First-principles data

Q: What does r2SCAN+rVV10 give for hexagonal K3Au2Tl3 [P-62m, #189]?
A: The formation energy is -0.14 eV per atom.

Task: estimate the DFT-HSE06 result for trigonal MgBe2N2 [P-3m1, #164].
Answer: formation energy -1.13 eV per atom

Q: What does r2SCAN+rVV10 give for orthorhombic CsAgCdSe2 [Cmme, #67]?
A: The formation energy is -0.84 eV per atom.

Task: estimate the DFT-r2SCAN result for cubic Na6H2TeS [Fm-3m, #225].
Answer: formation energy -0.79 eV per atom

Q: What does DFT-r2SCAN give for trigonal Pd2B [P-3m1, #164]?
A: The formation energy is -0.18 eV per atom.

Task: estimate the DFT-r2SCAN result for orthorhombic TlCu2Br3 [Cmcm, #63].
Answer: formation energy -0.56 eV per atom

Q: What does r2SCAN+rVV10 give for tetragonal YBi2O4I [P4/mmm, #123]?
A: The formation energy is -2.15 eV per atom.

Task: estimate the DFT-r2SCAN result for orthorhombic Nb2B [Cmcm, #63].
Answer: formation energy -0.55 eV per atom

Task: estimate the DFT-r2SCAN result for Sr4O3(O2) [R-3m].
Answer: formation energy -2.52 eV per atom

Q: What does DFT-r2SCAN give for Nb4W [Fmmm]?
A: The formation energy is -0.01 eV per atom.

Task: estimate the r2SCAN+rVV10 result for TlNbCl6 [R-3].
Answer: formation energy -1.52 eV per atom

Q: What does r2SCAN+rVV10 give for orthorhombic InOCl [Pmmn, #59]?
A: The formation energy is -1.72 eV per atom.

Task: estimate the DFT-r2SCAN result for tetragonal W2ReSi2 [I4/mmm, #139].
Answer: formation energy -0.13 eV per atom

Q: What does DFT-r2SCAN give for hexagonal CuZrN2 [P63/mmc, #194]?
A: The formation energy is -0.67 eV per atom.

Q: What does DFT-r2SCAN give for tetragonal Zr2Ag2Al [I4/mmm, #139]?
A: The formation energy is -0.24 eV per atom.

Task: estimate the r2SCAN+rVV10 result for orthorhombic ZrBr4 [Cmmm, #65].
Answer: formation energy -1.52 eV per atom
In the lab, ZrBr4 (Pa-3) shows a formation enthalpy of -760.7 kJ/mol (single crystal, 298.15 K, solution calorimetry).

Q: What does DFT-r2SCAN give for rhombohedral Ca4P2I [R-3m, #166]?
A: The formation energy is -1.37 eV per atom.

Task: estimate the DFT-r2SCAN result for Cs3PO4 [R3].
Answer: formation energy -2.22 eV per atom
As measured, Cs3PO4 (Pnma) has a formation enthalpy of -1909 kJ/mol (298 K).

Task: estimate the DFT-r2SCAN result for hexagonal Li2O [P63mc, #186].
Answer: formation energy -1.86 eV per atom
In experiments on Li2O (anti-fluorite, Fm-3m), the formation enthalpy is -142.6 kcal/mol (298 K).

Q: What does DFT-PBE give for trigonal Li2CuB [P-3m1, #164]?
A: The formation energy is -0.01 eV per atom.

Task: estimate the DFT-r2SCAN result for chalcopyrite ZnSiP2.
Answer: formation energy -0.41 eV per atom
Measurements on it find a formation enthalpy of -123.9 kJ/mol.

Q: What does DFT-r2SCAN give for tetragonal Li2Th3As2O4 [I4/mmm, #139]?
A: The formation energy is -2.86 eV per atom.

Task: estimate the r2SCAN+D4 result for rhombohedral CdCl2 [R-3m, #166].
Answer: formation energy -1.42 eV per atom
Experiment gives it a formation enthalpy of -93.6 kcal/mol (CdCl2 type, 298 K).

Q: What does DFT-r2SCAN give for trigonal MnAg2P2 [P-3m1, #164]?
A: The formation energy is 0.01 eV per atom.

Q: What does DFT-r2SCAN give for RbLuF4 [P4/mbm]?
A: The formation energy is -3.86 eV per atom.

Task: estimate the DFT-r2SCAN result for Lu(H2PO2)3 [R-3].
Answer: formation energy -1.59 eV per atom

Q: What does DFT-PBEsol give for orthorhombic KSCN [Ima2, #46]?
A: The formation energy is -0.39 eV per atom.
When KSCN (Pbcm) is measured, the formation enthalpy is -203 kJ/mol (298 K).

Task: estimate the DFT-r2SCAN result for tetragonal BeZnSn2Sb4 [I-4, #82].
Answer: formation energy -0.07 eV per atom

Q: What does DFT-r2SCAN give for hexagonal YRh4Al6 [P-6m2, #187]?
A: The formation energy is -0.86 eV per atom.

Task: estimate the r2SCAN+rVV10 result for tetragonal CuIn2Se4 [I-4, #82].
Answer: formation energy -0.50 eV per atom

Task: estimate the DFT-r2SCAN result for BaAl2F8 [I4/mmm].
Answer: formation energy -3.96 eV per atom

Task: estimate the DFT-r2SCAN result for D019 Ti3Al.
Answer: formation energy -0.30 eV per atom
As measured, it has a formation enthalpy of -23.5 kcal/mol (298 K).